DFT results

Crystal & Symmetry & Case & Functional & Average effective mass of holes with the HSE06 hybrid functional [m_0] \\
\hline
Sr$_{2}$Cd$_{2}$SbAsF$_{2}$ & Pmma & carriers: holes & HSE06 with spin-orbit coupling where it matters, averaged at 300 K, over all directions & 0.47 \\
Sr$_{3}$Cd$_{2}$Sb$_{2}$F$_{4}$ & I4/mmm & - & HSE06 with spin-orbit coupling where it matters, averaged at 300 K, over all directions & 0.36 \\
SrCdAsF & P4/nmm & - & HSE06 with spin-orbit coupling where it matters, averaged at 300 K, over all directions & 0.58 \\
Sr$_{5}$Cd$_{3}$Sb$_{3}$F$_{7}$ & P4/nmm & carriers: holes & HSE06 with spin-orbit coupling where it matters, averaged at 300 K, over all directions & 0.36 \\